DFT results

compound & symmetry & system & functional & remark & highest-frequency Γ mode without LO–TO splitting [1/cm] & lab value \\
\hline
VPt$_{2}$S$_{6}$ & C2/m, #12 & - & rVV10 & without LO-TO splitting & 327 & - \\
Sr2RuGa & R3m & - & r2SCAN & without LO-TO splitting & 246 & - \\
Sc2AlN3 & C2/m & - & PBEsol & without LO-TO splitting & 737 & - \\
Sc$_{4}$PAsBiSb & P2/m, #10 & - & PBEsol & without LO-TO splitting & 302 & - \\
Ca3MgCu2 & P4/mmm & +1% biaxial strain in the (100) plane & HSE06 & without LO-TO splitting & 191 & - \\
KAg$_{2}$Sb & Fm-3m, #225 & - & PET-OMat-S (machine-learned potential) & without LO-TO splitting & 169 & - \\
NiC$_{2}$N$_{2}$SeS & Cm, #8 & - & rVV10 & without LO-TO splitting & 2107 & - \\
ordered MgSiP$_{0.5}$Sb$_{0.5}$As & C2, #5 & biaxially strained by -3% in the (001) plane & PBEsol & without LO-TO splitting & 477 & - \\
GaSbSSe$_{2}$ & P3m1, #156 & - & r2SCAN+D3(BJ) & without LO-TO splitting & 243 & - \\
L1₂-ordered Pt$_{3}$Ag & - & +1.6% [001] uniaxial strain & HSEsol & without LO-TO splitting & 211 & - \\
CsScO$_{2}$ & P6$_{3}$/mmc, #194 & - & LDA & without LO-TO splitting & 569 & - \\
ordered Cd$_{0.2}$Zn$_{0.8}$Se$_{0.2}$Te$_{0.8}$ & R3m, #160 & - & HISS & without LO-TO splitting & 227 & - \\
rocksalt cadmium(II) selenide & - & - & optB86b-vdW & without LO-TO splitting & 97 & CdSe (wurtzite, P63mc): zone-centre TO phonon 172 cm⁻¹ (single crystal, E1) \\
CuInSiS$_{4}$ & I-4, #82 & - & r2SCAN+D4 & without LO-TO splitting & 525 & - \\
Ca$_{2}$Co$_{3}$Cu & R-3m, #166 & - & PBEsol & without LO-TO splitting & 242 & - \\
AgNaSn$_{2}$I$_{6}$ & R3, #146 & - & SevenNet-0 (machine-learned potential) & without LO-TO splitting & 116 & - \\